Computed values

[DFT-PBEsol] orthorhombic CaHf3N4 (calcium hafnium nitride) (Cmmm): crystal density = 11.04 g/cm³, ΔE vs. competing phases = 15 meV atom⁻¹, DOS(E_F) = 0.20 per eV per atom
[DFT-r2SCAN] rhombohedral Ca2PbZrO6 (calcium lead zirconium oxide) (R3): crystal density = 5.60 g/cm³, ΔE vs. competing phases = 34 meV atom⁻¹, atomisation energy per atom = 5.72 eV/atom
[DFT-r2SCAN] tetragonal Zn4PS2Br (I-4): crystal density = 4.27 g/cm³, ΔE vs. competing phases = 15 meV atom⁻¹, atomisation energy per atom = 2.82 eV/atom
[DFT-r2SCAN] monoclinic intermetallic TaAgAl (P2/m): crystal density = 10.41 g/cm³, ΔE vs. competing phases = 79 meV atom⁻¹, atomisation energy per atom = 4.95 eV/atom, DOS(E_F) = 0.42 per eV per atom
[DFT-r2SCAN] BaCa(O2)2 (P4/mbm): crystal density = 4.44 g/cm³, ΔE vs. competing phases = 86 meV atom⁻¹, atomisation energy per atom = 4.60 eV/atom
[DFT-r2SCAN] trigonal CaBe2P2 (calcium beryllium phosphide) (P-3m1): crystal density = 2.49 g/cm³, atomisation energy per atom = 4.15 eV/atom
[DFT-r2SCAN] KLi2VS4 (I-42m): crystal density = 2.14 g/cm³, ΔE vs. competing phases = 28 meV atom⁻¹, atomisation energy per atom = 3.85 eV/atom
[r²SCAN+rVV10] orthorhombic CuMg2AlSe4 (copper magnesium aluminum selenide) (Pmn21): crystal density = 3.99 g/cm³, ΔE vs. competing phases = 28 meV atom⁻¹, atomisation energy per atom = 3.87 eV/atom
[DFT-PBEsol] tetragonal Y10HfN12 (yttrium hafnium nitride) (I4mm): crystal density = 6.24 g/cm³, ΔE vs. competing phases = 38 meV atom⁻¹, DOS(E_F) = 0.12 per eV per atom
[DFT-r2SCAN] orthorhombic intermetallic Sc3Zr3Ni2 (Pmc21): crystal density = 5.34 g/cm³, ΔE vs. competing phases = 61 meV atom⁻¹, atomisation energy per atom = 5.02 eV/atom, DOS(E_F) = 1.09 per eV per atom
[DFT-r2SCAN] scheelite-type LaAsO4: crystal density = 5.77 g/cm³, ΔE vs. competing phases = 8 meV atom⁻¹, atomisation energy per atom = 5.63 eV/atom
[DFT-r2SCAN] cubic intermetallic Dy2NiSn6 (Fm-3m): crystal density = 8.22 g/cm³, DOS(E_F) = 0.599 per eV per atom
[DFT-r2SCAN] SrYPt2 (Pmmn): crystal density = 9.68 g/cm³, ΔE vs. competing phases = 17 meV atom⁻¹, atomisation energy per atom = 5.43 eV/atom, DOS(E_F) = 0.43 per eV per atom
[DFT-r2SCAN] tetragonal RuO2 (ruthenium oxide) (I4/m): crystal density = 5.60 g/cm³, ΔE vs. competing phases = 138 meV atom⁻¹, atomisation energy per atom = 5.05 eV/atom, DOS(E_F) = 0.45 per eV per atom; vs observed: RuO2 (P42/mnm): cohesive energy = 5.02 eV per atom (heats of formation); RuO2 (tetragonal, P42/mnm): density = 6970 kg/m³ (298 K)
[DFT-r2SCAN] tetragonal KTi8Al2Bi2N3 (P4/mmm): crystal density = 5.41 g/cm³, ΔE vs. competing phases = 84 meV atom⁻¹, atomisation energy per atom = 4.98 eV/atom, DOS(E_F) = 0.48 per eV per atom
[r²SCAN+rVV10] monoclinic RbScAl4CTeSe5 (Cm): crystal density = 4.16 g/cm³, atomisation energy per atom = 4.44 eV/atom